Simulation summary

According to r2SCAN meta-GGA, monoclinic Cu₁₆Hg₇MnGe₈S₃₂ [Cm] has a density of 5.35 g/cm³, an energy above competing phases of 3 meV/atom and a cohesive energy of 3.44 eV/atom.
At the the study of a defect (r2SCAN, against HSE06's band edges) level, interstitial Ne in MgZrO3 [R3c] shows a defect's formation energy in mid-gap, under the growth that favours it of 2.54 eV and an interstitial's formation energy in mid-gap, from its element of 2.54 eV.
According to r2SCAN+U, an orthorhombic holmium orthoferrite(121) slab [Pnma] has an adsorption energy of NH3 on a metal or metalloid ion of -1.28 eV.
According to r2SCAN+D4, Hf3Se2 [P63/mmc] has a shear modulus of 79 GPa and a Young's modulus of 197 GPa.
According to r2SCAN meta-GGA, the (10-1) surface of Hf2S3 [C2/m] has a work function of 3.89 eV.
According to r2SCAN meta-GGA, CoIr2Te6 [C2/m] has a calculated band gap of 0.00 eV.
According to r2SCAN meta-GGA, a tetragonal ScTiO(110) slab [P4/nmm] has a surface energy of 1.38 J/m².
At the r2SCAN meta-GGA level, a D0a Cu₃Al(021) slab (slab: large) shows an adsorption energy of F by r2SCAN of -1.321 eV.
According to PBE0, tetragonal CrHf₇Zr₈O₃₂ [I4̄2m] has a volume of 11.0 Å³ per atom.
At the r2SCAN+rVV10 level, a tetragonal Na₄OBr₂(001) slab [I4/mmm] shows an ionization energy of 4.29 eV.
According to r2SCAN+rVV10, tetragonal Ba₄Zn [I4/mmm] has a magnetic moment of 0.00 μB per atom.
At the r2SCAN meta-GGA level, pyrochlore scandium pyrogermanate shows a density of 5.19 g/cm³, an energy above competing phases of -10 meV/atom and a cohesive energy of 5.99 eV/atom.